Calculated properties

[r²SCAN] Ba2Ca2Mg3Cd intermetallic (Cmm2, no. 35), 2/2 SL: formation energy = -0.11 eV/atom
[r²SCAN] ZnGeP2 (R3m): formation energy = -0.19 eV/atom; vs measured: ZnGeP2 (I-42d): formation enthalpy -96.7 kJ/mol, or -0.251 eV/atom
[HSE] Y2SnGe (C2/m), 4 + 4 superlattice: mean atomic volume = 25.0 Å^3/atom
[r2SCAN+SOC] NbMoWAl (P4/mmm), 1 + 1 superlattice: mean atomic volume = 16.0 Å^3/atom
[r2SCAN+D3(BJ)] ZrTiSe2H2Br2 (R3m, no. 160), 1/1 SL: formation energy = -1.24 eV/atom
[r²SCAN] VZnAlGa intermetallic (Pmm2, no. 25), 2/2 SL: formation energy = -0.18 eV/atom
[PBEsol+DMFT] iron cobalt silicide FeCoSi (Pnma, no. 62): largest long-lived d-shell local moment in the paramagnetic state = 1.098 μB, max. d-shell μ_inst = 1.979 μB, quasiparticle mass renormalization = 2.158
[GGA-PBEsol] manganese iron cobalt silicide MnFeCo2Si2 (Pmc21, no. 26), 1/1 SL: net spin moment = 0.90 μB/atom
[r2SCAN+SOC] Ti2Rh intermetallic (C2/m, no. 12): electronic DOS in a window of about ±0.4 eV centered on the Fermi energy = 0.930 states/eV per atom
[r²SCAN] Y4O (C2/c): mean atomic volume = 29.0 Å^3/atom
[PBEsol+DMFT] Fe4Ni2AlGa intermetallic (P-4m2, no. 115), 1/1 SL: calculated energy gap = 0.00 eV
[mTASK] ZnSiO3 (R3c): effective mass of electrons = 0.35 m_0
[GGA-PBEsol] C54 titanium digermanide: electronic DOS in a window of about ±0.4 eV centered on the Fermi energy = 0.373 states/eV per atom
[HSE06+D3(BJ)] zinc tin trioxide, 2D slab, bilayer, 0° twist, O atop Zn: calculated energy gap = 0.27 eV
[EAM (force field)] FeNi4Pt intermetallic (Amm2, no. 38): G_Hill = 66.97 GPa, VRH Young's modulus = 179.5 GPa, highest zone-center phonon frequency of the computed cell = 300.8 cm-1, Poisson's ratio from the Hill-averaged bulk and shear moduli = 0.340, speed of sound (longitudinal, polycrystalline) = 4.818 km s⁻¹, transverse wave speed cT in a polycrystalline solid = 2.373 km s⁻¹
[r²SCAN] Ti2W2Co2CuAg (Pm), 1 + 1 superlattice: mean atomic volume = 14.1 Å^3/atom